DFT results

rock-salt LiI, (110) face, d_slab = 4.2 Å by GGA-PBEsol => surface energy 0.17 J m-2
RbLi2YCl6 (space group R-3), (11-20) face, d_slab = 13.0 Å by rev-vdW-DF2 (remark: doubtful: it includes the strain energy of another functional's geometry) => surface energy 0.31 J m-2